{"compound": "the reaction CH3CHC(O)CHCCHCHCH* + O* → CH3CHC(O)CHCCHCHC* + OH* on Ru(0001)", "method": "r²SCAN+rVV10//rev-vdW-DF2", "remark": "the same calculation in rev-vdW-DF2 missed its lab check", "activation barrier from the separately adsorbed reactants [eV]": 1.57}
{"compound": "the reaction CH3CCHC(CH2)O* + O* → CH2CCHC(CH2)O* + OH* on Mo(110)", "method": "RPBE//rev-vdW-DF2", "activation barrier from the separately adsorbed reactants [eV]": 1.57}